Calculated properties

Calculations on tetragonal MgAg₂GeSe₄ in #82 with r²SCAN yield a volume per atom of 25.8 Å^3/atom. With PBEsol, we obtain for a neutral C interstitial in Mg3Y3IrZn2 in P31m (27-atom cell, from the pure elements) an E_f of 0.30 eV. Calculations on a neutral Sc-site vacancy (V_Sc) in hexagonal ScPdGa in #187 (36-atom simulation cell) with HSE06 yield a density of states within about 0.4 eV of the Fermi energy of 0.455 states/eV per atom. With r²SCAN, we obtain for a neutral In-site vacancy (V_In) (site 1 of 3) in trigonal In₃Ga₃As₂Sb₄ in #156 (36-atom simulation cell) an average outward displacement of the defect's nearest neighbors of -0.511 Å and a maximum host-atom displacement Δr_max of 0.587 Å. Calculations on Mg4Bi3 in I-43d with r²SCAN yield a density of states within about 0.4 eV of the Fermi energy of 0.483 states/eV per atom. With HSE06, we obtain for hexagonal PbAt₂ in #186 a me* of 0.22 m0. Calculations on a neutral Sc antisite on the Pt site (Sc_Pt) in tetragonal ScPt₂Zn in #139 (32-atom simulation cell) with vdW-DF3-opt1 yield a density of states within about 0.4 eV of the Fermi energy of 0.383 states/eV per atom. With r2SCAN+SOC, we obtain for the trigonal Nb₃MoAl₂C₂ (11-20) surface in #156 (4.6 Å slab) a work function Φ of 3.64 eV.